DFT results

[HSE06@PBE] Zn2PBr, atomically thin sheet, uniaxial Δa/a0 = +0.75%, with a the shortest lattice vector (remark: doubtful): electron affinity χ = 3.6 eV